| Compound | Symmetry | System | Functional | Strain energy per atom [meV per atom] | Average in-plane normal stress (+ tensile, − compressive) [GPa] |
|---|---|---|---|---|---|
| Pt7NiGe4Si4 | Pm | +0.5% biaxial strain in the (001) plane | SevenNet-l3i5 (machine-learned potential) | 0.286 | 0.584 |